DFT results

Mg3MnO4 in Pmmm / r²SCAN+U / rms displacement of O along the a axis at 298 K 0.067 Å / rms displacement of O along the b axis at 298 K 0.067 Å / root mean square atomic displacement (O, ∥ c, 298 K) 0.066 Å
AlH3 in R-3c / r2SCAN meta-GGA / root mean square atomic displacement (Al, ∥ c, 298 K) 0.078 Å / √⟨u_⊥c²⟩ of Al at 298 K 0.082 Å / root mean square atomic displacement (H, ∥ c, 298 K) 0.151 Å / √⟨u_⊥c²⟩ of H at 298 K 0.147 Å
Na2ZnO2 in P21/c / r2SCAN meta-GGA / rms displacement of Na along the a axis at 298 K 0.119 Å / rms displacement of Na along the b axis at 298 K 0.109 Å / root mean square atomic displacement (Na, ∥ c, 298 K) 0.114 Å / rms displacement of Zn along the a axis at 298 K 0.090 Å / rms displacement of Zn along the b axis at 298 K 0.085 Å / root mean square atomic displacement (Zn, ∥ c, 298 K) 0.096 Å
Ca2 Hf1 N4 Zr1 in P2/m, #10 / r2SCAN meta-GGA / rms displacement of Ca along the a axis at 298 K 0.065 Å / rms displacement of Ca along the b axis at 298 K 0.065 Å / root mean square atomic displacement (Ca, ∥ c, 298 K) 0.064 Å / rms displacement of Hf along the a axis at 298 K 0.057 Å / rms displacement of Hf along the b axis at 298 K 0.058 Å / root mean square atomic displacement (Hf, ∥ c, 298 K) 0.057 Å
Ir1 Ni1 O6 Sr3 in R-3c, #167 / r²SCAN+U / root mean square atomic displacement (O, ∥ c, 298 K) 0.090 Å / √⟨u_⊥c²⟩ of O at 298 K 0.086 Å
Ba2 F8 Zr1 in Pnma, #62 / r2SCAN meta-GGA / rms displacement of F along the a axis at 298 K 0.132 Å / rms displacement of F along the b axis at 298 K 0.120 Å / root mean square atomic displacement (F, ∥ c, 298 K) 0.107 Å
Cr1 Ga1 Ge1 O6 in P42nm, #102 / r²SCAN+U / root mean square atomic displacement (O, ∥ c, 298 K) 0.060 Å / √⟨u_⊥c²⟩ of O at 298 K 0.068 Å
Ruddlesden–Popper NaPrTiO4 / r2SCAN meta-GGA / root mean square atomic displacement (Na, ∥ c, 298 K) 0.109 Å / √⟨u_⊥c²⟩ of Na at 298 K 0.160 Å / root mean square atomic displacement (Pr, ∥ c, 298 K) 0.067 Å / √⟨u_⊥c²⟩ of Pr at 298 K 0.073 Å / root mean square atomic displacement (Ti, ∥ c, 298 K) 0.076 Å / √⟨u_⊥c²⟩ of Ti at 298 K 0.061 Å